DFT results

bismuth scandium titanium oxide Bi7ScTi6O24 [P1] by r²SCAN → mean Bader atomic volume of bismuth 17.7 Å3, mean Bader atomic volume of scandium 8.7 Å3, mean Bader atomic volume of titanium 7.2 Å3, mean Bader atomic volume of oxygen 12.8 Å3